- amorphous InGaZnO4 of low density (4.75 g/cm³), O atom (bonded to 2 In and 1 Ga; 3.28 Å from the defect) at an O vacancy (charge +2; the missing O was bonded to 2 In and 1 Zn; nearest metals Zn at 2.4 Å, Zn at 2.8 Å, In at 2.9 Å, Ga at 3.9 Å and Zn at 4.0 Å): r²SCAN (remark: such values missed their lab check; a learned potential made the glass; includes a lasting rearrangement of the glass) NQCC C_Q for ¹⁷O 5.76 MHz, ηQ 0.42
- elementary step Al(CH3)2* + NiCl2* → Al(CH3)2Cl* + NiCl* on Al/Ni-terminated NiAl(110): harmonic transition-state theory on r2SCAN+rVV10//rev-vdW-DF2 (remark: the same calculation in rev-vdW-DF2 missed its lab check on barriers; the saddle is only one stage's, and another may be higher; DFT didn't follow the whole path) lg(kf/s⁻¹) at 200 °C, site-normalised, unit coverages 8.1, lg(kf/s⁻¹) at 300 °C, site-normalised, unit coverages 8.7, lg(kf/s⁻¹) at 400 °C, site-normalised, unit coverages 9.2, log10 of the reverse rate constant in s⁻¹ at 300 °C, per site at unit coverages 10.3